First-principles data

ZnInGaO4 (R3m), Rh on Ga's site by r2SCAN with HSE06 band edges (remark: such peaks were too low in GaN) → emission peak if radiative (electron capture at charge +1) 0.96 eV